Computed values

- Mn<sub>3</sub>Si (No. 59): DFT (r2SCAN) (remark: doubtful: two programs disagree under PBEsol) N(E) within ~0.4 eV of E<sub>F</sub> 0.734 states/eV per atom, spin polarization near the Fermi level -4.89 %, largest local magnetic moment (spin contribution) 3.137 μ_B [lab value: Mn3Si (Heusler type, Fm-3m): ordered moment = 0.2 μB (for Mn, Mn II site, approximate)]
- ScAl<sub>3</sub>Te<sub>6</sub> (No. 146): SevenNet-l3i5 (machine-learned potential) K<sub>0</sub> 35 GPa
- Mg<sub>2</sub>Co<sub>2</sub>Ge (No. 127), In replacing Ge, 25% In doping: DFT (r2SCAN) N(E) within ~0.4 eV of E<sub>F</sub> 0.593 states/eV per atom
- ZrSnS<sub>3</sub>Se (No. 31), 2D form, thickness of 5 layers: rMS-RPBEl (remark: doubtful) electron affinity 5.89 eV
- Ta<sub>4</sub>Nb<sub>2</sub>C<sub>3</sub> (No. 157), neutral Nb interstitial, 27-atom supercell: DFT (r2SCAN) N(E) within ~0.4 eV of E<sub>F</sub> 0.397 states/eV per atom
- Zr<sub>2</sub>W<sub>2</sub>C<sub>3</sub> (No. 166), Mo replacing W, sublattice concentration 1/8: DFT (r2SCAN) energy of substitution -0.15 eV
- BaSnS3 (Pnma), (001) surface, 7.3 Å film: DFT (PBEsol) electron affinity 3.67 eV
- CaZrP (No. 129), (100) surface plane, film 10.3 angstroms in thickness: r²SCAN+SOC N(E) within ~0.2 eV of E<sub>F</sub> 0.563 states/eV per atom